Simulation summary

C3Hf2Zr in #164, (10-10) face, 5.7 Å thick film by PBEsol => work function 4.10 eV